Calculated properties

Task: estimate the HSE06 result for a neutral Pd antisite on the Si site (Pd_{Si}) in PtPdSi in P4/nmm, tetragonal (relative to the pure elements, supercell of 24 atoms) (remark: doubtful: it includes the strain energy of another functional's geometry).
Answer: energy of formation 2.57 eV

Task: estimate the LDA result for Ta2NbC3 in Cmcm, orthorhombic.
Answer: density of electronic states g(E) within roughly 0.4 eV on either side of the Fermi level 0.319 states/eV per atom

Q: What does r²SCAN+rVV10 give for a TiTa2Ge3Si3(001) slab in C2, monoclinic (slab thickness = 13.3 Å)?
A: The work function is 4.33 eV.

Task: estimate the r²SCAN+D3(BJ) result for Nb substituting for Zr (site 3 of 3) in Zr3SSe3Te2 in P3m1 (1 in 12).
Answer: energy of substitution 2.61 eV